Simulation summary

r²SCAN gives substitutional Li on the Zn site in SnZnMnSe₄ [Imma, #74] (1-in-4 replacement) a cell length a of 7.636 Å, a unit cell dimension b of 7.807 Å, a lattice parameter c of 11.14 Å, a ⟨d_NN⟩ (dopant site, 4-fold coordination) of 2.533 Å and a change in average atomic volume of -0.120 %.

MACE-MPA-0 (machine-learned potential) predicts that CoNi5Cu4 [P4/mmm] has a C44 of 110.5 GPa, a ν_VRH of 0.301, a longitudinal wave speed c_L in a polycrystal of 5.492 km/s, a polycrystalline shear wave velocity of 2.930 km/s and a Debye characteristic temperature from elastic data of 433.3 K.

r²SCAN+D3(BJ) gives a 2D form of TaHfSe₂Te₂ [P2/m, #10] (3-layer) a cleavage energy E_cl of 0.43 J/m2.

MACE-MPA-0 (machine-learned potential) predicts that a neutral Cu interstitial in CuMn2Ge2 [Pmma] (30-atom cell, from the pure elements) has an E_form of 0.38 eV.

r²SCAN+D3(BJ) predicts that HfS2Cl2 [C2/m] (remark: doubtful) has an electron effective mass m* of 1.21 m₀.

PBEsol predicts that IrFeTiHf [F4̄3m, #216] has a density of states within about 0.4 eV of the Fermi energy of 0.650 states/eV per atom, a spin polarization ratio near the Fermi energy of 39.95 % and a maximum site-projected spin moment of 1.291 μ_B.

HISS predicts that substitutional Cr on the Fe site in edgarite (FeNb₃S₆) (1-in-4 replacement) has a total spin magnetic moment of the cell of 6.176 μ_B and a maximum site-projected spin moment of 3.093 μ_B.

r²SCAN+SOC gives a neutral Ag vacancy in Rh2AgGa2 [P4/mbm] (30-atom cell) a density of states within about 0.4 eV of the Fermi energy of 0.357 states/eV per atom.